Calculated properties

HSE run on 6H-silicon carbide (P63mc), substitutional Sb impurity at the Si site (site 2 of 3), 1 in 24 finished: theoretical largest eigenvalue gap in the neighborhood of the Fermi level = 2.583 eV, theoretical HOMO-LUMO energy gap ΔE_HL = 0.000 eV [lab value: undoped SiC (6H, P63mc): band gap = 3.0 eV (indirect)]
r2SCAN0 run on Al2In3AsSb4 (Cm), neutral Al on the In site (site 3 of 3), 30-atom cell finished: theoretical largest eigenvalue gap in the neighborhood of the Fermi level = 1.828 eV, theoretical HOMO-LUMO energy gap ΔE_HL = 1.828 eV
HSE06@PBE run on Sn2SeS3, neutral S on the Sn site (next to 4 S and 2 Se) in a sheet, 36-atom cell finished: theoretical largest eigenvalue gap in the neighborhood of the Fermi level = 1.892 eV, theoretical HOMO-LUMO energy gap ΔE_HL = 1.892 eV
HSE run on monoclinic sodium hydroxide (P21/m), neutral H vacancy, 24-atom cell (remark: doubtful) finished: theoretical largest eigenvalue gap in the neighborhood of the Fermi level = 2.759 eV
optB88-vdW run on MoW3S4Se4 (Pm), substitutional P impurity at the S site (site 1 of 4), 1 in 8 finished: theoretical largest eigenvalue gap in the neighborhood of the Fermi level = 0.247 eV, theoretical HOMO-LUMO energy gap ΔE_HL = 0.000 eV
PBE+D3(BJ) run on MoWS3Se (P3m1), neutral Mo on the W site, 24-atom cell finished: theoretical largest eigenvalue gap in the neighborhood of the Fermi level = 0.706 eV, theoretical HOMO-LUMO energy gap ΔE_HL = 0.706 eV
GGA-PBEsol run on ScFeO3 (R32) finished: theoretical largest eigenvalue gap in the neighborhood of the Fermi level = 0.960 eV, theoretical HOMO-LUMO energy gap ΔE_HL = 0.960 eV
r²SCAN run on NiPtHf2Ge2 (P-4m2), substitutional Ag impurity at the Ni site, 1 in 4 finished: theoretical largest eigenvalue gap in the neighborhood of the Fermi level = 0.355 eV, theoretical HOMO-LUMO energy gap ΔE_HL = 0.000 eV